DFT results

At the r²SCAN+rVV10 level, a neutral Ga-on-Sb antisite (GaSb) (site 3 of 3) in Ga6AlAs4Sb3 [P1, triclinic] (28-atom cell, from the pure elements) (remark: doubtful) shows a defect formation enthalpy ΔHf of 1.38 eV. According to DFT (PBEsol), the neutral Sn vacancy (VSn) in Nb4SnC2S [P-6m2, hexagonal] (32-atom cell, from the pure elements) (remark: doubtful) has a defect formation enthalpy ΔHf of 1.87 eV. At the DFT (PBEsol) level, a neutral Ca-on-Sr antisite in SrCaSi [F-43m] (24-atom cell, from the pure elements) shows a defect formation enthalpy ΔHf of -0.11 eV. At the MACE-MPA-0 (machine-learned potential) level, a neutral Ir-on-Ti antisite (IrTi) in Ti2IrAl3 [P63/mmc, hexagonal] (36-atom cell, from the pure elements) shows a defect formation enthalpy ΔHf of 0.24 eV. According to MACE-MPA-0 (machine-learned potential), neutral H in an interstitial position (H_i) in Na3Ca3AlSb4 [P63mc, hexagonal] (44-atom cell, from the pure elements) has a defect formation enthalpy ΔHf of 0.56 eV. At the HSE06+D3(BJ) level, a neutral In interstitial in In2Sb2SeTe5 [Cm] (30-atom cell, from the pure elements) (remark: doubtful: it includes the strain energy of another functional's geometry) shows a defect formation enthalpy ΔHf of 0.45 eV. According to MS1, a neutral Al-on-Si antisite (AlSi) in LaAl2Si2 [P-3m1, trigonal] (45-atom cell, from the pure elements) (remark: doubtful: it includes the strain energy of another functional's geometry) has a defect formation enthalpy ΔHf of 0.65 eV. According to r²SCAN+rVV10, the neutral Te vacancy (VTe) (6-fold site) in NbTe5 [Cmcm, orthorhombic] (36-atom cell, Nb-rich) (remark: doubtful: it includes the strain energy of another functional's geometry) has a defect formation enthalpy ΔHf of 0.20 eV. According to DFT (PBEsol), neutral N in an interstitial position (N_i) in Zr2MnPt9 [P4/mmm, tetragonal] (24-atom cell, from the pure elements) has a defect formation enthalpy ΔHf of 2.41 eV. According to hybrid DFT (HSE06), the neutral Al vacancy (VAl) (site 1 of 3) in Ag7Al3 [P1, triclinic] (30-atom cell, Al-rich) (remark: doubtful: it includes the strain energy of another functional's geometry) has a defect formation enthalpy ΔHf of 0.70 eV. At the hybrid DFT (HSE06) level, the neutral N vacancy (VN) in Ti3ZnN2 [P63/mmc, hexagonal] (48-atom cell, from the pure elements) (remark: doubtful: it includes the strain energy of another functional's geometry) shows a defect formation enthalpy ΔHf of 4.00 eV. According to PBEsol+D3(BJ), a neutral Al-on-As antisite (AlAs) (site 4 of 4) in Ga3Al2PAs4 [P1, triclinic] (30-atom cell, from the pure elements) (remark: doubtful: it includes the strain energy of another functional's geometry) has a defect formation enthalpy ΔHf of 2.70 eV. At the r²SCAN+rVV10 level, the neutral Ti vacancy (VTi) in TiN3Cl3 [P-1, triclinic] (28-atom cell, from the pure elements) shows a defect formation enthalpy ΔHf of 10.54 eV. At the r²SCAN+SOC level, a neutral Zr vacancy in La2ScZrAs4 [P2/m] (32-atom cell, from the pure elements) (remark: doubtful: it includes the strain energy of another functional's geometry) shows a defect formation enthalpy ΔHf of 4.78 eV. At the hybrid DFT (HSE06) level, the neutral Ti vacancy (VTi) (site 5 of 5) in WTi5C4Si2 [P3m1, trigonal] (48-atom cell, from the pure elements) (remark: doubtful: it includes the strain energy of another functional's geometry) shows a defect formation enthalpy ΔHf of 6.85 eV. At the r²SCAN+rVV10 level, a neutral Ge-on-Ni antisite (GeNi) in Ni3Ge [P63/mmc, hexagonal] (24-atom cell, Ni-rich) shows a defect formation enthalpy ΔHf of 1.65 eV.